Simulation summary

AlNTi$_2$ MAX phase, (0001) in-plane biaxial strain of -1% by DFT-HSE06 (remark: without LO-TO splitting) -> maximum zone-center phonon frequency (no LO-TO splitting) 632 1/cm
ClF$_2$La in R$\bar{3}$m by HSE06+D3 (remark: without LO-TO splitting) -> maximum zone-center phonon frequency (no LO-TO splitting) 381 1/cm